DFT results

palladium bismuth arsenide (Pd₈Bi₂As) (space group P4/mmm) by r²SCAN (remark: metallic, and in good metals electrons carry most of the heat) -> bulk-to-shear modulus ratio 5.35, longitudinal acoustic velocity 3.86 km s⁻¹, transverse acoustic velocity 1.49 km s⁻¹, average acoustic velocity 1.69 km s⁻¹, Debye temperature θ_D 196 K, theoretical minimum κ_L 0.57 W/m-K
MnCuSbO₆ (space group P4₂nm) by r2SCAN+U -> bulk-to-shear modulus ratio 1.99, longitudinal acoustic velocity 7.65 km s⁻¹, transverse acoustic velocity 4.20 km s⁻¹, average acoustic velocity 4.68 km s⁻¹, Debye temperature θ_D 643 K, theoretical minimum κ_L 1.9 W/m-K
CoP₂O₇ (space group P1̄) by r2SCAN+U -> bulk-to-shear modulus ratio 1.56, longitudinal acoustic velocity 6.61 km s⁻¹, transverse acoustic velocity 3.89 km s⁻¹, average acoustic velocity 4.31 km s⁻¹, Debye temperature θ_D 571 K, theoretical minimum κ_L 1.6 W/m-K
pyrite-type PdN2 (space group Pa-3) by r²SCAN -> bulk-to-shear modulus ratio 1.64, longitudinal acoustic velocity 4.18 km s⁻¹, transverse acoustic velocity 2.42 km s⁻¹, average acoustic velocity 2.69 km s⁻¹, Debye temperature θ_D 364 K, theoretical minimum κ_L 1.0 W/m-K
intermetallic Ba₃Al (space group Cmcm) by r²SCAN (remark: metallic, and in good metals electrons carry most of the heat) -> bulk-to-shear modulus ratio 1.71, longitudinal acoustic velocity 2.38 km s⁻¹, transverse acoustic velocity 1.36 km s⁻¹, average acoustic velocity 1.51 km s⁻¹, Debye temperature θ_D 121 K, theoretical minimum κ_L 0.21 W/m-K
C₁₂H₁₃NO₄ (space group P1̄) by r2SCAN+rVV10 -> bulk-to-shear modulus ratio 2.67, longitudinal acoustic velocity 3.54 km s⁻¹, transverse acoustic velocity 1.77 km s⁻¹, average acoustic velocity 1.99 km s⁻¹, Debye temperature θ_D 285 K, theoretical minimum κ_L 0.91 W/m-K
intermetallic Ca₄CuAl₃ (space group Pmm2) by r²SCAN (remark: metallic, and in good metals electrons carry most of the heat) -> bulk-to-shear modulus ratio 1.69, longitudinal acoustic velocity 5.14 km s⁻¹, transverse acoustic velocity 2.96 km s⁻¹, average acoustic velocity 3.28 km s⁻¹, Debye temperature θ_D 325 K, theoretical minimum κ_L 0.68 W/m-K
titanium vanadium oxide (Ti₂VO₄) (space group Fdd2) by r2SCAN+U -> bulk-to-shear modulus ratio 2.05, longitudinal acoustic velocity 7.85 km s⁻¹, transverse acoustic velocity 4.27 km s⁻¹, average acoustic velocity 4.76 km s⁻¹, Debye temperature θ_D 645 K, theoretical minimum κ_L 1.9 W/m-K
BPSe₄ (space group I4̄) by r²SCAN -> bulk-to-shear modulus ratio 1.40, longitudinal acoustic velocity 3.83 km s⁻¹, transverse acoustic velocity 2.32 km s⁻¹, average acoustic velocity 2.56 km s⁻¹, Debye temperature θ_D 267 K, theoretical minimum κ_L 0.58 W/m-K
Nb2NiIr5 (space group Amm2) by r²SCAN (remark: metallic, and in good metals electrons carry most of the heat) -> bulk-to-shear modulus ratio 1.93, longitudinal acoustic velocity 5.57 km s⁻¹, transverse acoustic velocity 3.08 km s⁻¹, average acoustic velocity 3.43 km s⁻¹, Debye temperature θ_D 419 K, theoretical minimum κ_L 1.1 W/m-K
intermetallic Hf₄PtAg (space group P4/mmm) by r²SCAN (remark: metallic, and in good metals electrons carry most of the heat) -> bulk-to-shear modulus ratio 2.35, longitudinal acoustic velocity 3.91 km s⁻¹, transverse acoustic velocity 2.04 km s⁻¹, average acoustic velocity 2.28 km s⁻¹, Debye temperature θ_D 251 K, theoretical minimum κ_L 0.61 W/m-K
yttrium gold selenide (Y₂AuSe) (space group Cmcm) by r²SCAN (remark: metallic, and in good metals electrons carry most of the heat) -> bulk-to-shear modulus ratio 2.17, longitudinal acoustic velocity 4.18 km s⁻¹, transverse acoustic velocity 2.23 km s⁻¹, average acoustic velocity 2.49 km s⁻¹, Debye temperature θ_D 257 K, theoretical minimum κ_L 0.58 W/m-K
intermetallic RhPt₆Ga (space group Fmmm) by r²SCAN (remark: metallic, and in good metals electrons carry most of the heat) -> bulk-to-shear modulus ratio 3.92, longitudinal acoustic velocity 4.26 km s⁻¹, transverse acoustic velocity 1.86 km s⁻¹, average acoustic velocity 2.10 km s⁻¹, Debye temperature θ_D 254 K, theoretical minimum κ_L 0.73 W/m-K
intermetallic HfZr₂Zn₆ (space group P6/mmm) by r²SCAN (remark: metallic, and in good metals electrons carry most of the heat) -> bulk-to-shear modulus ratio 1.57, longitudinal acoustic velocity 5.12 km s⁻¹, transverse acoustic velocity 3.01 km s⁻¹, average acoustic velocity 3.33 km s⁻¹, Debye temperature θ_D 387 K, theoretical minimum κ_L 0.94 W/m-K
Pt₂La₂GeAs (space group P6̄m2) by r²SCAN (remark: metallic, and in good metals electrons carry most of the heat) -> bulk-to-shear modulus ratio 2.82, longitudinal acoustic velocity 3.98 km s⁻¹, transverse acoustic velocity 1.95 km s⁻¹, average acoustic velocity 2.19 km s⁻¹, Debye temperature θ_D 230 K, theoretical minimum κ_L 0.55 W/m-K
Sc6SbS5 (space group C2/m) by r²SCAN (remark: metallic, and in good metals electrons carry most of the heat) -> bulk-to-shear modulus ratio 1.76, longitudinal acoustic velocity 6.49 km s⁻¹, transverse acoustic velocity 3.69 km s⁻¹, average acoustic velocity 4.11 km s⁻¹, Debye temperature θ_D 458 K, theoretical minimum κ_L 1.1 W/m-K